First-principles data

compound	symmetry	case	functional	remark	result	experiment
MgCd₅	P6̄2m	-	HSEsol	-	density of electronic states g(E) within roughly 0.2 eV on either side of the Fermi level 0.229 states/eV per atom	-
Ti2SiGe	P2/m	-	HSE06	-	polycrystalline transverse sound velocity 2.825 km s⁻¹; θD from elastic constants 381.9 K	-
CdO	F4̄3m	-	r²SCAN	doubtful: the gap is so narrow that the bands may be crossed or inverted	calculated band gap 0.0 eV	CdO (phase not stated): band gap 0.84 eV (indirect)
zinc-blende CdS	-	+1% biaxial strain in the (110) plane, other dimensions held	r²SCAN	-	average nearest-neighbor distance ⟨dNN⟩ 2.563 angstrom; distance from cadmium to the closest atom in its first coordination shell 2.563 angstrom; maximum distance from Cd to its first-shell neighbors 2.566 angstrom	-
Hg₃STe₂	Cmc2₁	-	r²SCAN	-	volume per atom 32 Å^3/atom	-
L12 TaCo₃	-	-	vdW-DF-cx	without LO-TO splitting	maximum zone-center phonon frequency (no LO-TO splitting) 269 cm^-1	-
Be₆S₅O	P31m	-0.8% biaxial strain in the (0001) plane	r2SCAN+D3(BJ)	-	strain energy 1.436 meV per atom; avg. in-plane stress (+ = tension) -2.292 GPa	-
Ga3AlP2Sb2	Cmm2	+1.5% uniaxial strain along [001]	r²SCAN	-	calculated smallest valence-to-conduction band gap at the same k-point 0.609 eV	-
SnGe2Pb2	Cm	-	PET-MAD-S 1.6 (machine-learned potential)	-	B0 44 GPa	-
Ca₂TeCl₂	P3̄m1	-	LDA	-	hole effective mass (harmonic mean over directions) 0.571 mₑ; arithmetic mean of the Voigt and Reuss shear moduli 21.14 GPa; Young's modulus (Voigt–Reuss–Hill average) 55.60 GPa; elastic stiffness constant C11 70.82 GPa; elastic stiffness constant C12 36.66 GPa	-
Sr₂TeI₂	P3̄m1	-1% biaxial strain in the (0001) plane	r2SCAN+rVV10	-	strain energy 1.057 meV per atom; avg. in-plane stress (+ = tension) -0.379 GPa	-
ScGa₃N₃As	P3m1	-	SevenNet-l3i5 (machine-learned potential)	-	B0 102 GPa	-